Simulation summary

Task: estimate the HSE06 hybrid DFT result for lanthanum yttrium bismuth antimonide (La3YBi3Sb) in Amm2 (remark: doubtful: it includes the strain energy of another functional's geometry).
Answer: formation energy referenced to the Cmmm phases of La3YSb4 and La3YBi4 2.191 meV/atom